DFT results

Ti(CH3)Cl3* → TiCl3* + CH3* on C-precovered, Al-terminated Al3Ti(110) (10.7 C/nm²) (surface cell area 1.4 nm²) was studied in r²SCAN+rVV10//rev-vdW-DF2 (remark: the same calculation in rev-vdW-DF2 missed its lab check on clean surfaces' barriers; the surface itself rearranges; the layer rearranges into a lower form than its reference; an adsorbed state may be short-lived; it may split as it lands; the layer has a lower arrangement that the search missed; counts from the reactant's rearranged layer; the top may be too high, as its layer is in a higher form than the reactant's; may include a further rebuilding of the surface), where its ETS − EIS, with the adsorbed reactant as initial state equals 0.66 eV.
Within RPBE, Cu3Sn in Pmmn (D0a, axes ordered b < c < a, shear system (010)[001] with the remaining five stress components relaxed) is found to have a true shear stress at a shear strain of 1.4% of 0.62 GPa, a true shear stress at a shear strain of 3.5% of 1.50 GPa, a true shear stress at a shear strain of 7% of 2.76 GPa, a true shear stress at a shear strain of 8.8% of 3.27 GPa, a true shear stress at a shear strain of 10.5% of 3.64 GPa and a true shear stress at a shear strain of 12.1% of 3.76 GPa.